First-principles data

Q: What does isotropic Eliashberg theory in r2SCAN give for Ni$_{3}$As$_{2}$ [Ibam]?
A: The superconducting temperature by isotropic Eliashberg theory is 0.2 K.

Task: estimate the PBEsol result for rock salt YAs [Fm-3m].
Answer: net moment 0.00 μB per atom

Q: What does HSE06 give for BeCd$_{4}$S$_{5}$ [I-4]?
A: The calculated band gap is 2.64 eV.

Q: What does r2SCAN+rVV10 give for BiHg2I2 [P-1]?
A: The shear modulus is 7 GPa and the Young's modulus is 18 GPa.

Q: What does r2SCAN give for Sc$_{2}$SeO$_{6}$ [P2$_{1}$2$_{1}$2$_{1}$]?
A: The lattice thermal conductivity along a at 300 K by the Boltzmann equation in r2SCAN is 4.49 W/(m K), the lattice thermal conductivity along b at 300 K by the Boltzmann equation in r2SCAN is 3.57 W/(m K), the lattice thermal conductivity along c at 300 K by the Boltzmann equation in r2SCAN is 3.93 W/(m K), the free path beyond which half of the heat is carried at 300 K by the Boltzmann equation in r2SCAN is 24.0 nm, the mean lattice thermal conductivity with one isotope of each element at 300 K by the Boltzmann equation in r2SCAN is 4.01 W/(m K) and the share of the heat-carrying phonons' scattering that is by four-phonon collisions at 300 K by the Boltzmann equation in r2SCAN is 4.0 %.

Task: estimate the HSE06 result for Ag2ZrF7 [C2/c].
Answer: calculated band gap 0.75 eV

Task: estimate the r2SCAN result for Nb$_{3}$YO$_{9}$ [Pmc2$_{1}$].
Answer: volume 13.2 Å³ per atom

Task: estimate the r2SCAN result for TcFe6Ge [Cmmm].
Answer: net moment 2.01 μB per atom

Task: estimate the r2SCAN result for Tb$_{2}$O$_{2}$Se [P-3m1].
Answer: volume 17.5 Å³ per atom

Q: What does r2SCAN's bands fitted to HSE06's (with spin-orbit coupling) give for ZnCdSeS [R3m]?
A: The band gap of the bands used, in HSE06 with spin-orbit coupling is 1.49 eV.

Q: What does HSE06 give for La4O4S3 [Amm2]?
A: The net moment is 0.00 μB per atom.

Task: estimate the r2SCAN+U result for Cu$_{2}$Nd$_{4}$O$_{7}$ [C2/m] (remark: 4f levels left out).
Answer: calculated band gap 2.24 eV